First-principles data

Na<sub>2</sub>Si<sub>2</sub>O<sub>5</sub> (sodium disilicate) (Pbcn, No. 60)
functional: r²SCAN
V<sub>zz</sub>(Na): -0.77 ×10²¹ V/m²
quadrupole asymmetry parameter for sodium: 0.78
magnitude of the Na quadrupole coupling constant: 1.94 MHz
maximum sodium nuclear quadrupole resonance (NQR) frequency: 1.06 MHz
V<sub>zz</sub>(Si): -3.57 ×10²¹ V/m²
quadrupole asymmetry parameter for silicon: 0.25

sodium lithium hafnium oxide (NaLiHfO<sub>3</sub>) (C2/c, No. 15)
functional: r²SCAN
V/N: 11.2 Å3/atom